DFT results

When N (space group C2/c, #15) is calculated with HSE06+D3, the min. N–1NN distance is 1.102 Å and the longest N bond length in the first coordination shell is 1.102 Å.